First-principles data

r²SCAN molecular dynamics run on amorphous HfO2 bearing F, in a rearranged configuration, recoil ejection of HfF from the surface, outward-normal kick to the whole HfF group incl. shared ligands, 4 Hf-O, 2 Hf-F and 1 F-Hf bonds to the surface, Hf 3.49 Å below the highest atom, 1.19 nm² cell, 0 K, one trajectory, 26.12 eV recoil (remark: a learned potential made the glass) finished: potential energy change ΔV at 231.98 fs along the trajectory = 16.21 eV, potential energy change ΔV at 260.64 fs along the trajectory = 16.15 eV, potential energy change ΔV at 292.29 fs along the trajectory = 17.01 eV
r²SCAN molecular dynamics run on Si(111), with one OH on each top Si atom, one impact of a neutral 25 eV Ar atom, incident along the normal, aimed at a point 0.1 Å from the highest Si atom, on a line that passes 0.70 Å from H 2.1 Å above the top and 0.18 Å from O 1.7 Å above the top, slab at 0 K, depths below the host's highest atom, negative above it (remark: one trajectory, not a mean) finished: potential energy change ΔV at 326.7 fs along the trajectory = 12.34 eV